Relaxed structures from a DFT study of these cases:
- a Ge dangling bond (backed by three O) with added O near the interface of GeO2 on Ge(001)
- a Ge dangling bond (backed by three O) near the interface of GeO2 on Ge(001)

They can include metastable forms and reference structures, such as a clean host or a free molecule. Learned potentials proposed many of the starting structures, and made any amorphous part.

A periodic cell (Ge124H5O64, charge -1), relaxed in HSE06:
193
Lattice="11.3532 0 0 0 11.3532 0 0.4811 -0.3806 28.5721" pbc="T T T"
H 4.258 9.255 0.062
O 4.964 4.962 0.191
O 10.763 10.184 0.161
O 5.709 0.485 0.643
O 8.667 8.198 0.786
O 3.23 2.781 0.878
H 11.011 5.126 0.951
Ge 7.178 1.304 1.285
Ge 9.96 4.01 1.299
Ge 1.981 7.447 1.322
Ge 9.814 9.415 1.448
Ge 1.968 1.67 1.483
Ge 4.288 4.042 1.54
Ge 3.866 9.118 1.522
Ge 7.609 6.943 1.561
Ge 3.06 11.155 2.704
Ge 8.609 11.179 2.671
Ge 0.162 2.79 2.754
Ge 5.957 2.796 2.817
Ge 2.904 5.608 2.759
Ge 5.808 8.215 2.752
Ge 0.2 8.343 2.796
Ge 8.913 5.461 2.976
Ge 4.52 1.238 4.139
Ge 10.127 1.241 4.095
Ge 7.196 9.778 4.13
Ge 1.557 4.148 4.223
Ge 4.42 6.872 4.247
Ge 1.56 9.867 4.193
Ge 7.319 4.179 4.296
Ge 10.207 6.972 4.328
Ge 3.07 2.712 5.54
Ge 8.733 2.662 5.59
Ge 3.007 8.395 5.583
Ge 8.697 8.437 5.583
Ge 0.127 11.228 5.624
Ge 5.876 11.204 5.629
Ge 0.224 5.536 5.724
Ge 5.831 5.507 5.7
Ge 1.6 1.322 6.972
Ge 7.312 1.272 7.04
Ge 7.281 7.003 7.008
Ge 4.428 9.801 7.027
Ge 4.43 4.075 7.088
Ge 10.116 4.098 7.054
Ge 1.639 6.977 7.082
Ge 10.083 9.818 7.073
Ge 3.001 -0.106 8.403
Ge 8.686 5.564 8.416
Ge 8.699 -0.111 8.508
Ge 0.209 2.71 8.459
Ge 5.884 2.677 8.468
Ge 3.04 5.544 8.497
Ge 0.173 8.384 8.461
Ge 5.867 8.399 8.452
Ge 7.287 4.155 9.848
Ge 1.609 9.823 9.841
Ge 4.415 1.283 9.861
Ge 10.148 1.306 9.9
Ge 1.598 4.13 9.911
Ge 4.47 6.977 9.894
Ge 10.091 6.961 9.874
Ge 7.259 9.819 9.909
Ge 0.216 -0.141 11.289
Ge 5.798 -0.125 11.303
Ge 3.035 2.706 11.32
Ge 8.732 2.784 11.262
Ge 5.872 5.537 11.301
Ge 11.51 5.556 11.302
Ge 3.041 8.432 11.27
Ge 8.686 8.388 11.314
Ge 7.231 1.389 12.591
Ge 1.599 7.016 12.648
Ge 1.633 1.246 12.737
Ge 4.442 4.15 12.745
Ge 7.254 6.963 12.734
Ge 10.147 9.81 12.706
Ge 10.12 4.152 12.769
Ge 4.398 9.828 12.787
Ge 8.652 -0.03 13.923
Ge 11.572 2.67 14.112
Ge 2.977 5.607 14.084
Ge 5.879 2.726 14.151
Ge 8.698 5.605 14.175
Ge 0.246 8.394 14.15
Ge 5.803 8.364 14.16
Ge 3.001 -0.124 14.289
Ge 7.336 9.857 15.335
Ge 10.064 1.257 15.442
Ge 1.633 4.124 15.487
Ge 4.536 1.27 15.642
Ge 7.278 4.175 15.583
Ge 4.278 7.025 15.621
Ge 10.194 6.972 15.581
Ge 1.554 9.791 15.76
Ge 9.194 8.955 16.607
Ge 10.902 10.788 16.812
Ge 6.037 -0.21 16.901
Ge 8.944 2.906 16.852
Ge 3.346 3.04 16.889
Ge 11.365 5.266 16.899
Ge 5.644 5.464 16.88
Ge 2.957 8.4 17.283
O 10.124 4.098 17.362
O 4.512 4.239 17.501
H 6.92 0.633 17.821
H 0.629 5.65 18.224
O 6.38 6.437 18.18
O 8.447 8.816 18.219
O 8.427 2.226 18.415
O 2.53 2.465 18.354
Ge 4.699 9.744 18.375
O 10.805 0.146 18.459
O 2.109 7.433 18.584
O 3.934 11.093 19.236
O 10.693 7.467 19.398
O 6.656 3.94 19.615
O 5.538 8.774 19.605
Ge 6.353 7.24 19.731
Ge 9.212 8.37 19.714
O 1.1 9.707 19.698
Ge 0.981 7.976 19.816
Ge 8.176 3.097 19.896
Ge 2.567 3.004 20.005
Ge 11.09 10.757 20.007
O 3.722 4.291 20.217
O 9.545 4.098 20.266
O 1.012 3.677 20.368
O 7.948 7.444 20.454
O 9.728 9.802 20.585
Ge 5.376 4.479 20.697
Ge 3.967 0.26 20.882
O 5.572 6.193 20.908
O 2.961 1.668 21.049
O 11.568 0.58 21.155
O 5.598 0.709 21.316
O 7.952 2.047 21.273
Ge 10.926 3.907 21.314
O 1.291 7.556 21.479
O 3.496 10.279 21.881
Ge 6.439 1.99 22.134
O 5.619 3.539 22.149
O 10.978 5.404 22.154
O 10.652 2.718 22.541
O 5.703 8.501 22.598
Ge 11.391 1.167 22.787
Ge 0.48 6.745 22.809
Ge 4.405 9.552 23.174
O 1.59 1.253 23.56
O 10.495 7.586 23.613
O 10.379 0.105 23.691
O 7.727 6.519 23.687
O 6.64 1.722 23.823
Ge 6.141 7.274 23.792
O 1.73 6.288 23.93
H 4.108 3.414 23.95
O 3.179 3.644 24.047
O 4.72 6.237 23.981
O 3.217 8.649 24.059
O 4.982 10.865 24.161
Ge 9.251 6.797 24.593
Ge 3.218 6.976 24.573
O 7.912 10.648 24.571
Ge 6.452 0.238 24.711
Ge 2.121 2.452 24.725
Ge 9.402 0.051 25.122
O 0.649 3.296 25.085
O 9.963 5.299 25.151
O 6.092 8.313 25.201
O 8.981 1.655 25.683
O 2.959 1.614 26.005
O 8.787 7.787 25.965
Ge 11.161 4.429 26.095
O 3.12 6.888 26.31
O 10.087 10.333 26.29
O 1.524 10.51 26.343
O 6.289 0.662 26.39
Ge 7.141 8.018 26.551
O 0.502 7.967 26.736
Ge 11.513 9.658 27.022
Ge 2.655 0.265 27.065
O 0.935 5.299 27.074
Ge 8.795 2.577 27.175
O 7.596 3.844 27.23
O 6.575 6.505 27.175
O 10.329 3.42 27.251
Ge 1.717 6.839 27.395
O 4.106 10.708 27.441
O 6.862 9.42 27.549
Ge 5.843 10.865 27.623
Ge 7.029 5.19 28.269
O 8.562 1.353 28.394
O 1.807 0.765 28.494

A periodic cell (Ge124H5O64, charge -1), relaxed in HSE06:
193
Lattice="11.3532 0 0 0 11.3532 0 0.4811 -0.3806 28.5721" pbc="T T T"
O 8.201 1.994 0.023
H 4.242 9.356 0.065
O 5.036 4.806 0.168
O 5.821 0.53 0.494
O 8.621 8.22 0.818
O 3.164 2.826 0.876
H 11.184 5.417 1.072
Ge 7.193 1.318 1.298
Ge 1.988 7.434 1.278
Ge 1.982 1.62 1.421
Ge 9.793 9.461 1.363
Ge 10.194 4.349 1.538
Ge 3.826 9.161 1.505
Ge 4.28 4.02 1.553
Ge 7.468 7.102 1.635
Ge 0.18 2.718 2.742
Ge 2.922 5.638 2.745
Ge 0.189 8.371 2.711
Ge 3.031 11.164 2.736
Ge 8.587 11.169 2.664
Ge 5.907 2.744 2.836
Ge 5.731 8.338 2.834
Ge 8.737 5.579 3.026
Ge 10.062 1.25 4.091
Ge 4.477 1.235 4.179
Ge 1.545 4.175 4.186
Ge 7.174 9.835 4.176
Ge 1.509 9.867 4.181
Ge 7.252 4.145 4.311
Ge 4.385 6.905 4.27
Ge 10.202 7.018 4.294
Ge 3.015 2.718 5.541
Ge 8.706 2.68 5.606
Ge 2.96 8.416 5.593
Ge 8.665 8.442 5.582
Ge 0.095 11.249 5.608
Ge 5.802 5.532 5.703
Ge 0.197 5.555 5.695
Ge 5.847 11.235 5.671
Ge 1.558 1.331 6.977
Ge 10.092 4.127 7.047
Ge 7.255 7.014 7.016
Ge 4.392 9.814 7.035
Ge 7.278 1.302 7.064
Ge 4.385 4.098 7.072
Ge 1.597 6.995 7.078
Ge 10.049 9.839 7.058
Ge 2.967 -0.091 8.406
Ge 8.659 5.58 8.419
Ge 8.666 -0.102 8.508
Ge 0.174 2.729 8.454
Ge 5.839 2.709 8.47
Ge 3.001 5.562 8.491
Ge 5.833 8.411 8.453
Ge 11.486 8.405 8.456
Ge 7.25 4.179 9.848
Ge 1.575 9.837 9.839
Ge 4.38 1.303 9.86
Ge 10.116 1.322 9.892
Ge 1.565 4.147 9.906
Ge 4.437 6.989 9.89
Ge 10.057 6.983 9.875
Ge 7.224 9.831 9.909
Ge 5.761 -0.111 11.297
Ge 11.54 -0.119 11.285
Ge 3.005 2.729 11.316
Ge 8.695 2.797 11.251
Ge 5.837 5.556 11.305
Ge 11.479 5.575 11.295
Ge 3.007 8.443 11.265
Ge 8.65 8.405 11.316
Ge 7.195 1.405 12.577
Ge 1.572 7.026 12.647
Ge 1.609 1.272 12.729
Ge 7.214 6.983 12.739
Ge 10.118 9.828 12.697
Ge 4.409 4.168 12.751
Ge 10.087 4.168 12.755
Ge 4.361 9.843 12.781
Ge 8.621 -0.01 13.903
Ge 5.85 2.735 14.143
Ge 11.549 2.694 14.103
Ge 2.944 5.62 14.097
Ge 11.579 8.417 14.136
Ge 8.665 5.618 14.165
Ge 5.757 8.38 14.165
Ge 2.97 -0.101 14.281
Ge 7.303 9.879 15.311
Ge 10.047 1.267 15.412
Ge 1.606 4.134 15.506
Ge 4.514 1.28 15.638
Ge 7.249 4.182 15.571
Ge 4.228 7.048 15.64
Ge 10.171 6.99 15.551
Ge 1.519 9.824 15.751
Ge 9.154 8.96 16.574
Ge 8.939 2.918 16.819
Ge 10.856 10.8 16.809
Ge 6.025 -0.196 16.899
Ge 3.323 3.035 16.904
Ge 11.34 5.309 16.901
Ge 5.614 5.472 16.863
O 10.078 4.152 17.32
Ge 2.923 8.477 17.305
O 4.476 4.258 17.485
H 6.924 0.674 17.778
O 6.373 6.428 18.143
O 8.356 8.753 18.142
H 0.578 5.745 18.224
O 8.465 2.176 18.348
O 10.78 0.172 18.416
O 2.543 2.418 18.352
Ge 4.713 9.751 18.393
O 2.027 7.645 18.643
O 3.95 11.065 19.276
O 10.67 7.64 19.396
O 6.811 3.929 19.584
O 5.517 8.731 19.595
Ge 6.342 7.2 19.715
Ge 9.134 8.447 19.674
Ge 8.286 3.001 19.876
Ge 0.92 8.182 19.908
O 0.983 9.916 19.945
Ge 2.586 2.908 20.032
Ge 10.907 10.934 20.073
O 9.684 3.936 20.248
O 3.911 4.01 20.249
O 1.145 3.805 20.338
O 7.931 7.444 20.424
O 9.485 9.958 20.451
Ge 5.529 4.387 20.696
Ge 3.924 0.224 20.934
O 5.561 6.121 20.85
O 2.727 1.477 21.011
O 11.075 0.964 21.064
O 7.999 1.881 21.173
O 5.512 0.829 21.305
Ge 11.057 3.863 21.335
O 1.275 7.649 21.521
O 3.574 10.19 21.908
O 10.969 5.481 21.974
Ge 6.542 1.954 22.136
O 5.94 3.595 22.193
O 5.698 8.316 22.58
O 11.023 2.862 22.71
Ge 0.444 6.747 22.776
Ge 11.139 1.059 22.895
O 10.851 10.531 23.004
Ge 4.492 9.459 23.187
O 3.46 2.896 23.576
O 1.4 1.005 23.655
O 7.713 6.338 23.721
O 10.451 7.502 23.665
O 6.913 1.552 23.761
Ge 6.14 7.119 23.794
O 1.728 6.285 23.872
H 3.979 3.593 23.985
O 4.689 6.116 24.033
O 5.201 10.75 24.105
O 3.319 8.618 24.165
O 8.086 10.269 24.2
O 9.934 1.117 24.268
Ge 9.793 10.729 24.371
Ge 6.77 0.01 24.533
Ge 2.171 2.247 24.555
Ge 9.253 6.612 24.607
Ge 3.198 6.929 24.571
O 1.209 3.611 25.066
O 10.056 5.137 25.074
O 6.131 8.209 25.173
O 10.214 10.016 25.911
O 2.941 1.53 25.973
Ge 11.267 4.259 25.988
O 8.775 7.52 26.039
O 6.732 0.429 26.227
O 3.047 6.685 26.301
O 1.671 10.281 26.393
Ge 7.144 7.915 26.541
O 10.453 2.966 26.841
O 0.479 7.836 26.839
Ge 11.531 9.55 26.914
Ge 2.744 0.157 26.99
O 6.42 6.493 27.232
O 0.713 5.204 27.25
O 4.289 10.735 27.309
Ge 1.667 6.671 27.398
Ge 6.026 10.829 27.48
O 6.9 9.295 27.577
O 8.131 4.269 27.689
Ge 9.401 3.175 28.216
Ge 6.976 5.357 28.432
O 1.91 0.604 28.465
O 11.024 9.888 28.561
